Simulation summary

| Formula | Symmetry | Functional | Result |
|---|---|---|---|
| monoclinic ordered TaIrSn$_{0.5}$Si$_{0.5}$ | Pm, #6 | r2SCAN | nearest-neighbour Ta–Ir distance 2.51 Å; nearest-neighbour Ir–Si distance 2.53 Å; nearest-neighbour Ir–Sn distance 2.63 Å |
| monoclinic PbAg$_{4}$Cl$_{6}$ | Cm, #8 | r²SCAN+rVV10 | nearest-neighbour Ag–Cl distance 2.51 Å; nearest-neighbour Pb–Cl distance 2.86 Å |
| Fe2Si | P-62m | r2SCAN | nearest-neighbour Fe–Si distance 2.26 Å |
| monoclinic ordered AuGaSe$_{0.5}$S$_{1.5}$ | C2, #5 | r2SCAN | nearest-neighbour Ga–S distance 2.30 Å; nearest-neighbour Au–S distance 2.32 Å; nearest-neighbour Ga–Se distance 2.39 Å |
| orthorhombic LaSr$_{2}$F$_{8}$ | Immm, #71 | r2SCAN | shortest F–F distance 2.01 Å; nearest-neighbour La–F distance 2.47 Å; nearest-neighbour Sr–F distance 2.49 Å |
| monoclinic SBr$_{3}$AsF$_{6}$ | P2$_{1}$/c, #14 | r²SCAN+rVV10 | nearest-neighbour As–F distance 1.73 Å; nearest-neighbour S–Br distance 2.16 Å |
| tetragonal SnIn$_{2}$La | P4/mmm, #123 | r2SCAN | shortest In–In distance 3.34 Å; nearest-neighbour La–Sn distance 3.34 Å |
| tetragonal In$_{2}$Sr$_{3}$F$_{12}$ | P4/mbm, #127 | r2SCAN | nearest-neighbour In–F distance 2.10 Å; nearest-neighbour Sr–F distance 2.50 Å |